Calculated properties

zinc-blende ZnTe, Fe_Zn defect, charge q = 0, 2S = 4, n_def = 1×10²⁰ cm⁻³ | r2SCAN + T-matrix and Boltzmann transport (remark: this method missed its lab check; leaves out scattering by the defect's spin or reorientation) | lattice thermal conductivity κL at 200 K 26.7 W/(m K) | lattice thermal conductivity κL at 400 K 12.2 W/(m K) | lattice thermal conductivity κL at 600 K 7.42 W/(m K)
4H-silicon carbide, Cl_C defect, 4H, on C(h), q = 0, 2S = 1, n_def = 1 × 10^20 cm^-3, directional average | PBEsol (partly with r2SCAN force constants) + T-matrix and Boltzmann transport (remark: the same calculation in r2SCAN missed its lab check; leaves out scattering by the defect's spin or reorientation; from a small supercell, whose images affect the defect strongly) | lattice thermal conductivity κL at 200 K 336 W/(m K) | lattice thermal conductivity κL at 400 K 135 W/(m K) | lattice thermal conductivity κL at 600 K 91.2 W/(m K)
wurtzite zinc oxide, Mo_Zn defect, orientation-averaged, defect charge +2, spin moment 2 μB, concentration 1·10²⁰ cm⁻³, neglecting scattering by free electrons and holes | r2SCAN + T-matrix and Boltzmann transport (remark: this method missed its lab check on dopants that give free carriers; the defect's scattering is probably a little low; leaves out scattering by the defect's spin or reorientation; rough, as an atom is too loosely held to be harmonic; its structure depends on the supercell's size) | lattice thermal conductivity κL at 200 K 36.4 W/(m K) | lattice thermal conductivity κL at 400 K 20.8 W/(m K) | lattice thermal conductivity κL at 600 K 14.3 W/(m K)
beta-gallium oxide, Cr_Ga defect, octahedral Ga site, charge state +1, 2 unpaired electrons, no free-carrier scattering, 1×10²⁰ cm⁻³, direction-averaged | r2SCAN + T-matrix and Boltzmann transport (remark: this method missed its lab check on dopants that give free carriers; the defect's scattering is probably a little low; leaves out scattering by the defect's spin or reorientation; the change in the bonds probably reaches beyond the atoms calculated) | lattice thermal conductivity κL at 200 K 26.8 W/(m K) | lattice thermal conductivity κL at 400 K 12.4 W/(m K) | lattice thermal conductivity κL at 600 K 8.17 W/(m K)
wurtzite beryllium oxide, As_i defect, charge state +3, free-carrier scattering neglected, defect concentration 1 × 10²⁰ cm⁻³, directionally averaged | PBEsol (partly with r2SCAN force constants) + T-matrix and Boltzmann transport (remark: the same calculation in r2SCAN missed its lab check on dopants that give free carriers; the defect's scattering is probably a little low) | lattice thermal conductivity κL at 200 K 123 W/(m K) | lattice thermal conductivity κL at 400 K 84.9 W/(m K) | lattice thermal conductivity κL at 600 K 68.1 W/(m K)
rock-salt magnesium oxide, B_O defect, charge q = 0, 2S = 3, n_def = 1×10²⁰ cm⁻³ | PBEsol (partly with r2SCAN force constants) + T-matrix and Boltzmann transport (remark: the same calculation in r2SCAN missed its lab check; leaves out scattering by the defect's spin or reorientation) | lattice thermal conductivity κL at 200 K 70.4 W/(m K) | lattice thermal conductivity κL at 400 K 34.2 W/(m K) | lattice thermal conductivity κL at 600 K 22.1 W/(m K)
silicon-I, Br_Si defect, defect charge +2, spin moment 1 μB, 1×10²⁰ defects per cm³, phonon-electron scattering not included | r2SCAN + T-matrix and Boltzmann transport (remark: this method missed its lab check on dopants that give free carriers; leaves out scattering by the defect's spin or reorientation; rough, as an atom is too loosely held to be harmonic) | lattice thermal conductivity κL at 200 K 73.7 W/(m K) | lattice thermal conductivity κL at 400 K 45.6 W/(m K) | lattice thermal conductivity κL at 600 K 33.9 W/(m K)
zinc-blende Ge0.5Si0.5 (space group F-43m), Au_Ge defect, ordered model, q = +1, n_def = 1×10²⁰ cm⁻³, without phonon-carrier scattering | HSE06 (partly with r2SCAN force constants) + T-matrix and Boltzmann transport (remark: the same calculation in r2SCAN missed its lab check on dopants that give free carriers; rough, as its electronic state depends on the k-points; the real, disordered material conducts heat much less well; rough, as an atom is too loosely held to be harmonic; the force constants are rough) | lattice thermal conductivity κL at 200 K 18.1 W/(m K) | lattice thermal conductivity κL at 400 K 15.7 W/(m K) | lattice thermal conductivity κL at 600 K 13.8 W/(m K)
carbon (space group Fd-3m), Ca_C defect, charge q = 0, n_def = 1×10²⁰ cm⁻³ | r2SCAN + T-matrix and Boltzmann transport (remark: this method missed its lab check; rough, as its electronic state depends on the k-points; sensitive to a small gap between the defect's levels) | lattice thermal conductivity κL at 200 K 881 W/(m K) | lattice thermal conductivity κL at 400 K 410 W/(m K) | lattice thermal conductivity κL at 600 K 356 W/(m K)
AlSb (space group F-43m), N on Sb's site, charge -1, 1 unpaired electron, no free-carrier scattering, 1e20 defects/cm³ | PBEsol (partly with r2SCAN force constants) + T-matrix and Boltzmann transport (remark: the same calculation in r2SCAN missed its lab check on dopants that give free carriers; the defect's scattering is probably a little low; leaves out scattering by the defect's spin or reorientation) | lattice thermal conductivity κL at 200 K 25.9 W/(m K) | lattice thermal conductivity κL at 400 K 15.1 W/(m K) | lattice thermal conductivity κL at 600 K 10.7 W/(m K)